Computed values

HfZrTi2Si4 in Pmmm / PET-MAD-S 1.6 (machine-learned potential) / lowest optical phonon at the zone centre (negative if imaginary): -56.16 cm⁻¹
VBC in P-6m2, -1.2% biaxial strain in the (11-20) plane / MACE-MPA-0 (machine-learned potential) / energy relative to the unstrained cell: 3.815 meV/atom / mean in-plane stress, positive in tension: -6.918 GPa